Computed values

- YTiBr2Cl4 (space group P1, triclinic): HSE06+D3(BJ) formation energy from the elements -2.16 eV per atom
- Nb3AuN (space group Pm-3m, cubic): HSE06 hybrid DFT (remark: doubtful: it includes the strain energy of another functional's geometry) formation energy from the elements -0.60 eV per atom
- Ga2B5As2Sb5 (space group R3m, rhombohedral): MACE-MPA-0 (machine-learned potential) (remark: doubtful: it relaxed to a cell whose proportions differ from the given one's by over 8%) formation energy from the elements 0.30 eV per atom
- VRh2Ag (space group Ama2, orthorhombic): PET-OMat-S (machine-learned potential) formation energy from the elements -0.06 eV per atom
- NbCuSn (space group P63/mmc, hexagonal): DFT (PBEsol) formation energy from the elements -0.04 eV per atom
- Ca4P2ClBr (space group P2/m): PET-OMAD-S+D3(BJ) (machine-learned potential) formation energy from the elements -1.76 eV per atom
- TaRu3RhAl3 (space group Amm2): rSCAN (remark: doubtful: it includes the strain energy of another functional's geometry) formation energy from the elements -0.84 eV per atom
- Zr2ZnSi (space group P4/mmm, tetragonal): MACE-MPA-0 (machine-learned potential) formation energy from the elements -0.40 eV per atom
- BaIrNiAs2 (space group I-4m2, tetragonal): r2SCAN+rVV10 formation energy from the elements -0.70 eV per atom
- Hf2ZrTe4SSe (space group Cm, monoclinic): r2SCAN+D3(BJ) formation energy from the elements -1.23 eV per atom
- CdGaAlSTe2Se (space group P1, triclinic): DFT (PBEsol) formation energy from the elements -0.55 eV per atom
- TiTaAl6 (space group C2/m, monoclinic): SCAN (remark: doubtful: it includes the strain energy of another functional's geometry) formation energy from the elements -0.39 eV per atom